Computed values

Calculations on aluminum hafnium nitride (Al8Hf3N12) (P31m, no. 157) with DFT-r2SCAN yield a bulk modulus K of 182 GPa.
Calculations on lead hafnium selenide (Pb2HfSe4) (Pbam, no. 55) (temperature: 900, bands: hse06, carriers: electrons, doping: 19) with r2SCAN's bands fitted to HSE06's (with spin-orbit coupling) yield an E_CBM − E_VBM of the bands used (HSE06+SOC) of 1.31 eV.
With DFT-r2SCAN, we obtain for In6O12Te (R-3, no. 148) a ΔEf of -1.72 eV per atom.
Calculations on silver magnesium scandium selenide (AgMgScSe3) (R3m, no. 160) with DFT-r2SCAN yield a theoretical density of 4.92 g/cc and a cohesive energy of the solid of 4.00 eV per atom.
With r2SCAN, with independent particles, we obtain for gadolinium nickel oxide (GdNi2O4) (Fd-3m, no. 227) a film extinction coefficient at 365 nm of 0.64 and a 365 nm refractive index (RI) of the film of 2.20.
Calculations on Al5As2Ga2In3Sb8 (P1, no. 1) with DFT-r2SCAN yield a theoretical density of 4.91 g/cc, a formation energy with respect to competing phases of 30 meV/atom and a cohesive energy of the solid of 3.14 eV per atom.
Calculations on tristrontium aluminate (R-3c, no. 167) with DFT-HSE06 yield a computed minimum vertical gap between the valence and conduction bands of 5.06 eV, a theoretical density of 4.06 g/cc and a formation energy with respect to competing phases of 15 meV/atom. Experiment gives Sr3Al2O6 (Pa-3) a band gap of 6.3 eV.
Calculations on O9P2Sb2Tl2 (Cm, no. 8) with DFT-r2SCAN yield a magnetic moment of 0.00 μ_B/atom.
With HSEsol, we obtain for cesium yttrium tin sulfide (CsYSnS4) (P-1, no. 2) a ΔEf of -1.41 eV per atom.
Calculations on KSb3S5 (P21/c) with r2SCAN+rVV10 yield a magnetic moment of 0.00 μ_B/atom.
Calculations on rubidium metatitanate (Cmce, no. 64) with DFT-HSE06 (remark: with a line 81% as strong at 728 cm⁻¹) yield a frequency of the most intense IR-active phonon with the HSE06 hybrid functional of 660 cm^-1.
With DFT-r2SCAN, we obtain for Na2MgF4 (Pbam) a volume of 11.7 Å³/atom.
Calculations on Y5GaSe4 (I4/m) with r2SCAN+rVV10 yield a magnetic moment of 0.00 μ_B/atom.
Calculations on titanium niobium nitride (Ti3NbN4) (P63/mmc, no. 194) with DFT-r2SCAN yield a r2SCAN square-wire resistivity ρ (w = 8 nm, T = 300 K) of 56.1 μΩ-cm.
With Meep, on r2SCAN+rVV10 with the gap of HSE06, we obtain for S6Sn3Te (C2, no. 5) a polarization extinction ratio (PER) of the wire grid at 193 nm of 29.2 dB and a wire-grid polarizer transmittance at 193 nm of 28 %.
With the Wannier-Mott model (on r2SCAN's masses and permittivity), we obtain for CaGeSe2 (Pm) (remark: by the Wannier-Mott model) a computed Eb of the optical-gap exciton of 0.02 eV.